Computed values

Crystal & Space group & Case & Method & Density of states within about 0.2 eV of the Fermi energy [states/eV per atom] & Mean magnitude of the group velocity on the Fermi surface [10⁵ m/s] \\
\hline
C1 Ta1 Ti1 & #156 & with the lattice vectors of TaVC & TPSS & 0.820 & 3.129 \\